Calculated properties

Calculations on the recoil ejection of NH2 from the surface of initially bare TiN(100), then modified (added H: 5.6 per nm²) (kick along the outward normal to the group NH2 as a whole, which has 2 N-Ti bonds to the surface and whose N lies 0.71 Å below the highest atom, 0.71 nm² cell at 0 K, one trajectory after a recoil of 4.055 eV) with r2SCAN molecular dynamics yield a maximum substrate atom displacement at the moment of NH2 escape of 0.41 angstrom. Calculations on the recoil ejection of AlF from the surface of surface obtained by adding 1.2 F atoms per nm² to bare Al(111) (2.57 eV center-of-mass recoil of AlF along the outward normal, with its Al atom 1.69 Å below the highest atom and 6 Al-Al bonds to the substrate, cell area 0.83 nm², T = 0 K, one trajectory) with r2SCAN molecular dynamics yield a maximum substrate atom displacement at the moment of AlF escape of 0.19 angstrom. Calculations on the recoil ejection of SiBr from the surface of hydrogen-terminated silicon (100)-(2×1) with singly capped dimer atoms and 6.8 × 10¹⁴ cm⁻² of bromine in place of hydrogen (16.44 eV center-of-mass recoil of SiBr along the outward normal, with its Si atom 2.10 Å below the highest atom and 3 Si-Si bonds to the substrate, cell area 1.18 nm², T = 0 K, one trajectory) with r2SCAN molecular dynamics yield a maximum substrate atom displacement at the moment of SiBr escape of 0.48 angstrom.